Calculated properties

We ran DFT-HSE06 on Ba₆O₈Zr (space group No. 225) (+2.25% shear, axes [110] and [001]) and found that its theoretical band gap is 4.02 eV.